DFT results

According to r2SCAN+rVV10, Rb3KGa4O8 in P21/c has a magnetic moment of 0.00 μB per atom.